wurtzite BeO with 4.17% Mg on the cation sublattice, cell and ions relaxed to zero stress, single Be₄₆Mg₂O₄₈ SQS cell by r2SCAN+rVV10 (remark: not checked against measurements) => longitudinal acoustic velocity along c (open circuit) 12.38 km s⁻¹
wz-GaN:Sc (25 at.% of cations) with Sc in unbroken [0001] columns, Ga₃₆Sc₁₂N₄₈ cell at its equilibrium lattice parameters by r2SCAN+rVV10 (remark: not checked against measurements) => longitudinal acoustic velocity along c (open circuit) 7.52 km s⁻¹
wurtzite Al₀.₆₇Sc₀.₃₃N with substitutional Ca on 12.5% of cations, charge-compensated by N vacancies on 4.17% of the N sublattice, cell and ions relaxed to zero stress, single Al₂₆Sc₁₆Ca₆N₄₆ SQS cell by r2SCAN meta-GGA (remark: linear only in small strains) => longitudinal acoustic velocity along c (open circuit) 8.02 km s⁻¹
wurtzite GaN with In on 41.7% of the cation sites, stress-free, one quasi-random Ga28In20N48 cell by DFT (PBEsol) (remark: not checked against measurements) => longitudinal acoustic velocity along c (open circuit) 6.84 km s⁻¹
Al₀.₇₅Sc₀.₂₅N (wurtzite, anion-site occupancy: C 2.08%, O 2.08%), cell and ions relaxed to zero stress, single Al₃₆Sc₁₂CN₄₆O SQS cell by HSE06 hybrid DFT => longitudinal acoustic velocity along c (open circuit) 9.28 km s⁻¹
Mg/Si co-substituted wurtzite Al₀.₇₅Sc₀.₂₅N with cation-site fractions of 4.17% Mg and 4.17% Si, cell and ions relaxed to zero stress, single Al₃₂Sc₁₂Si₂Mg₂N₄₈ SQS cell by r2SCAN meta-GGA => longitudinal acoustic velocity along c (open circuit) 9.31 km s⁻¹
wurtzite AlN with Ca on 8.33% of the cation sites and Ti on 8.33% of the cation sites, (0001) film at -2% biaxial strain, one quasi-random Al40Ca4Ti4N48 cell by DFT-LDA (remark: not checked against measurements) => longitudinal acoustic velocity along c (open circuit) 10.12 km s⁻¹
wurtzite Al₀.₇₅Sc₀.₂₅N with 8.33% Lu on the cation sublattice, cell and ions relaxed to zero stress, single Al₃₂Sc₁₂Lu₄N₄₈ SQS cell by DFT-LDA => longitudinal acoustic velocity along c (open circuit) 7.90 km s⁻¹
Li/Ta co-substituted wurtzite AlN with cation-site fractions of 16.7% Li and 16.7% Ta, cell and ions relaxed to zero stress, single Al₃₂Li₈Ta₈N₄₈ SQS cell by r2SCAN meta-GGA => longitudinal acoustic velocity along c (open circuit) 6.91 km s⁻¹
wurtzite AlN with 27.1% Sc on the cation sublattice, (0001) thin film under 0% biaxial strain, one quasirandom Al₃₅Sc₁₃N₄₈ supercell by DFT (PBEsol) (remark: not checked against measurements) => longitudinal acoustic velocity along c (open circuit) 8.90 km s⁻¹
Be/Zr co-substituted wurtzite AlN with cation-site fractions of 12.5% Be and 12.5% Zr, cell and ions relaxed to zero stress, single Al₃₆Be₆Zr₆N₄₈ SQS cell by DFT (PBEsol) (remark: linear only in small strains) => longitudinal acoustic velocity along c (open circuit) 9.14 km s⁻¹
Sr/Ge co-substituted wurtzite AlN with cation-site fractions of 8.33% Sr and 8.33% Ge, cell and ions relaxed to zero stress, single Al₄₀Sr₄Ge₄N₄₈ SQS cell by DFT (PBEsol) => longitudinal acoustic velocity along c (open circuit) 9.37 km s⁻¹
wurtzite AlN with 4.17% Sc on the cation sublattice, cell and ions relaxed to zero stress, single Al₄₆Sc₂N₄₈ SQS cell by r2SCAN meta-GGA => longitudinal acoustic velocity along c (open circuit) 10.85 km s⁻¹
Ca/Ti co-substituted wurtzite GaN with cation-site fractions of 8.33% Ca and 8.33% Ti, cell and ions relaxed to zero stress, single Ga₄₀Ca₄Ti₄N₄₈ SQS cell by r2SCAN meta-GGA (remark: not checked against measurements) => longitudinal acoustic velocity along c (open circuit) 7.52 km s⁻¹
wurtzite AlN with 16.7% B on the cation sublattice, (0001) thin film under +1% biaxial strain, one quasirandom Al₄₀B₈N₄₈ supercell by r2SCAN meta-GGA (remark: not checked against measurements) => longitudinal acoustic velocity along c (open circuit) 11.12 km s⁻¹
w-Al₀.₇₅Sc₀.₂₅N with 6.25% Hf and 2.08% compensating vacancies on the cation sublattice, (0001) thin film under -3% biaxial strain, one quasirandom Al₃₂Sc₁₂Hf₃N₄₈ supercell by DFT-LDA (remark: not checked against measurements) => longitudinal acoustic velocity along c (open circuit) 8.33 km s⁻¹